## Pd2Ni3Sn2 in R-3m, No. 166
MACE-MPA-0 (machine-learned potential) results
elastic constant C11: 227.0 GPa
elastic constant C12: 130.0 GPa
elastic constant C13: 86.22 GPa
elastic constant C33: 184.8 GPa
elastic constant C44: 8.89 GPa

## V4PdZn in P4/mmm, No. 123
PET-OMat-S (machine-learned potential) results
remark: doubtful: the cell is unstable against strain in DFT
elastic constant C11: 288.8 GPa
elastic constant C12: 104.8 GPa
elastic constant C13: 117.1 GPa
elastic constant C33: 243.6 GPa
elastic constant C44: 28.14 GPa

## MoAl4 in I4/m
SOGGA results
remark: doubtful: the cell is unstable against strain in DFT
elastic constant C11: 132.7 GPa
elastic constant C12: 169.8 GPa
elastic constant C13: 95.91 GPa
elastic constant C33: 206.6 GPa
elastic constant C44: 57.13 GPa

## Hf2Sn in I4/mmm, No. 139
MACE-MPA-0 (machine-learned potential) results
elastic constant C11: 99.31 GPa
elastic constant C12: 127.2 GPa
elastic constant C13: 89.60 GPa
elastic constant C33: 195.2 GPa
elastic constant C44: 74.77 GPa

## Zn5GaSn in P4/mmm
PET-OMAD-S (machine-learned potential) results
elastic constant C11: 99.81 GPa
elastic constant C12: 47.02 GPa
elastic constant C13: 55.75 GPa
elastic constant C33: 84.04 GPa
elastic constant C44: -14.68 GPa

## K2NaAgF6 in Fm-3m, No. 225
PBEsol results
remark: doubtful: the cell is unstable against strain in DFT
elastic constant C11: -16.46 GPa
elastic constant C12: 71.09 GPa
elastic constant C44: 12.03 GPa

## VAl2F4 in I4/mmm, No. 139
PBEsol results
elastic constant C11: 151.5 GPa
elastic constant C12: 44.50 GPa
elastic constant C13: 18.07 GPa
elastic constant C33: 141.3 GPa
elastic constant C44: 18.20 GPa
largest spin moment on one atom: 1.790 μB

## TiTe3 in P4/mmm, No. 123
SevenNet-0 (machine-learned potential) results
elastic constant C11: 77.61 GPa
elastic constant C12: 77.70 GPa
elastic constant C13: 19.19 GPa
elastic constant C33: 129.2 GPa
elastic constant C44: 6.60 GPa

## Zn3SnTe4 in I-42m
r²SCAN results
remark: doubtful: the cell is unstable against strain in DFT
elastic constant C11: 52.85 GPa
elastic constant C12: 36.16 GPa
elastic constant C13: 35.87 GPa
elastic constant C33: 49.85 GPa
elastic constant C44: -28.04 GPa

## SrMn2Bi2 in P-3m1, No. 164
SevenNet-0 (machine-learned potential) results
remark: not the ground state
elastic constant C11: 43.42 GPa
elastic constant C12: 22.60 GPa
elastic constant C13: 25.55 GPa
elastic constant C33: 46.52 GPa
elastic constant C44: -10.51 GPa

## Ti2PdAg in Fm-3m, No. 225
MACE-MPA-0 (machine-learned potential) results
remark: doubtful: the cell is unstable against strain in DFT
elastic constant C11: 113.4 GPa
elastic constant C12: 120.6 GPa
elastic constant C44: 51.36 GPa

## HfPdCuSn2 in I-4m2, No. 119
PBEsol results
remark: doubtful: the cell is unstable against strain in DFT
elastic constant C11: 109.3 GPa
elastic constant C12: 135.2 GPa
elastic constant C13: 109.4 GPa
elastic constant C33: 162.3 GPa
elastic constant C44: 30.64 GPa